c-elemental silicon, Tl_Si defect, charge 0, spin 1/2, about C3v symmetry, nucleus: Si with 4 Si at 2.35 to 2.36 Å, 6.14 Å from the atom with the most spin, mean of 3 alike by hybrid DFT (HSE06) (remark: probably depends on the cell's size; the isotropic part lacks core polarization) => ²⁹Si a_iso -3.91 MHz, anisotropic part b of the silicon-29 hyperfine interaction (where A∥ = a + 2b) -3.69 MHz
beta-Si3N4 [P63/m], interstitial C, charge +1, spin 1/2, about C1 symmetry, nucleus: Si with 4 N at 1.70 to 1.73 Å, 2.54 Å from the atom with the most spin by DD-PBE0 on HSE06 geometries (remark: the isotropic part lacks core polarization) => ²⁹Si a_iso -81.6 MHz, anisotropic part b of the silicon-29 hyperfine interaction (where A∥ = a + 2b) -5.48 MHz
4H-SiC [P63mc], vacancy of Si, 4H polytype, charge -2, spin 1, on the quasi-cubic site of Si, about Cs symmetry, nucleus: Si with 4 C at 1.82 to 1.90 Å, 3.69 Å from the atom with the most spin, mean of 2 alike by hybrid DFT (HSE06) (remark: not fully relaxed; the isotropic part lacks core polarization) => ²⁹Si a_iso 13.0 MHz, anisotropic part b of the silicon-29 hyperfine interaction (where A∥ = a + 2b) 0.18 MHz